DFT results

vdW-DF2 predicts that Mo(CO)6 adsorbed on bare β-Mo2N(001) (coverage 0.69 per nm², intact) (remark: the surface is metastable, as it has a lower form; at best metastable, as a reacted form is lower in r2SCAN+rVV10) has a minimum C-Mo distance between adsorbate C and surface Mo of 2.15 Å.
rev-vdW-DF2 predicts that tmm adsorbed on Mo(111) (tmm: trimethylenemethane) has a nearest surface Mo distance from adsorbate C of 2.23 Å and a r_max(C–C), adsorbate-internal bonds of 1.46 Å.